Calculated properties

| Compound | System | Method | Mean travel of the anions relative to the cations [Å] | Effective charge of an anion over its travel [e] |
|---|---|---|---|---|
| wurtzite AlN with Zn on 16.7% of the cation sites and Ti on 16.7% of the cation sites | (0001) film at +3% biaxial strain, one quasi-random Al32Zn8Ti8N48 cell, uniform polarization reversal through the layered hexagonal structure | r2SCAN+rVV10 | 1.022 | -3.10 |